Calculated properties

a free-standing (101) film of 6 cation layers cut from rutile (P42/mnm) GeO2, 2×1 cell, with 2 NH3 taken up on each face per 46 Å² cell by PBEsol on r2SCAN+rVV10 geometries (remark: not checked against measurements) => surface energy per unit area (mean of both faces, relative to the crystal and free NH3 at 0 K) 0.47 J/m2, formation energy from bulk rutile (P42/mnm) and free NH3 molecules at 0 K 113.3 meV per cation, total-energy change on adsorption per NH3 added to the pristine slab (negative if stabilizing) -1.644 eV
a free-standing (100) film of 6 cation layers cut from non-polar orthorhombic (Pbcn) Hf0.5Zr0.5O2, indexed on a 4.9 × 5.7 × 5.2 Å cell, Hf and Zr in alternate planes, with 1 HF taken up on each face per 30 Å² cell by r2SCAN on r2SCAN+rVV10 geometries (remark: not checked against measurements) => surface energy per unit area (mean of both faces, relative to the crystal and free HF at 0 K) 0.62 J/m2, relative energy (references: bulk monoclinic P21/c and free HF, 0 K) 299.7 meV per cation, energy of the parent bulk crystal relative to the bulk monoclinic (P21/c) phase 107.4 meV per cation
rhodium in Fm-3m, crystal surface cut parallel to the (11 9 -1) plane, miscut from (110), without reconstruction by r2SCAN+rVV10 on rescaled PBEsol geometries (remark: not checked against measurements; run without spin, though a magnetic state lies lower) => surface energy per unit area 3.08 J/m2
a free-standing (011) film of 8 cation layers cut from non-polar orthorhombic (Pbcn) HfO2, indexed on a 4.9 × 5.7 × 5.2 Å cell, with 3 H2O taken up on each face per 38 Å² cell by r2SCAN on r2SCAN+rVV10 geometries (remark: the same calculation in r2SCAN+rVV10 missed its lab check) => surface energy per unit area (mean of both faces, relative to the crystal and free H2O at 0 K) -0.15 J/m2, total-energy change on adsorption per H2O added to the pristine slab (negative if stabilizing) -1.582 eV